First-principles data

Within PBEsol, for the best-conducting or the mean polarisation, hexagonal CaMg3B4 (P-6m2, no. 187) (wavelength: 633, thickness: 10) is found to have a lowest plasmon energy for the most conductive or the average polarisation of 3.82 eV. Within r2SCAN, for the best-conducting or the mean polarisation, anti-CdCl2-type diyttrium carbide (remark: above a zero of ε1 at 0.84 eV that is too damped to count) is found to have a lowest plasmon energy for the most conductive or the average polarisation of 8.43 eV. Within r2SCAN+rVV10, for the best-conducting or the mean polarisation, orthorhombic Na4In2PbSn (Pmmm, no. 47) is found to have a lowest plasmon energy for the most conductive or the average polarisation of 11.34 eV. orthorhombic Pd2GaSb (Pmn21, no. 31) (wavelength: 633, thickness: 10) was studied in r2SCAN, for the best-conducting or the mean polarisation, where its lowest plasmon energy for the most conductive or the average polarisation equals 17.06 eV.